Task: estimate the HSE06@PBE result for LiInO2 (I41/amd) (-3.6% biaxial strain in the (001) plane).
Answer: theoretical minimum direct band gap 4.159 eV

Q: What does HSE06@PBE give for a two-dimensional crystal of Bi₅SbSe₉?
A: The theoretical minimum direct band gap is 1.438 eV.

Task: estimate the HSE06 result for ScHf2TaO8 (I-4).
Answer: theoretical minimum direct band gap 5.505 eV

Task: estimate the HSE06@PBE result for a two-dimensional crystal of gallium selenide (GaSe) (+0.8% biaxial strain in its plane).
Answer: theoretical minimum direct band gap 2.851 eV

Q: What does LAK give for Sc₂InB₂N₅ (R3̄m, no. 166)?
A: The theoretical minimum direct band gap is 1.504 eV.

Q: What does PBE give for Mg3ZnO4 (Pm-3m) (+1.2% shear strain between [001] and [110])?
A: The theoretical minimum direct band gap is 3.135 eV.

Q: What does rev-vdW-DF2 give for GaSc₂BN₄ (Pmm2, no. 25) (on the lattice of GaAl2BN4) (remark: doubtful: the gap is so narrow that the bands may be crossed or inverted)?
A: The theoretical minimum direct band gap is 0.819 eV.

Task: estimate the PBE0 result for Cd₆SSe₅ (R3, no. 146).
Answer: theoretical minimum direct band gap 2.354 eV

Task: estimate the LDA result for AlBN₂ (R3m, no. 160) (+0.5% biaxial strain in the (0001) plane).
Answer: theoretical minimum direct band gap 3.897 eV

Q: What does PBE0@PBE give for Na2TaNbO6 (R3) (+0.75% biaxial strain in the (0001) plane)?
A: The theoretical minimum direct band gap is 6.922 eV.

Task: estimate the B3LYP result for copper aluminum tungsten oxide (CuAlW₂O₈) (C2/c, no. 15).
Answer: theoretical minimum direct band gap 2.323 eV

Experiment gives Mg2SiO4 (Pnma) an optical gap of 7.5 eV (forsterite, single crystal, onset of absorption, possibly excitonic, band gap may be higher, optical transmission).
Q: What does HSE06@PBE give for forsterite (Mg2SiO4) (Pnma)?
A: The theoretical minimum direct band gap is 6.636 eV.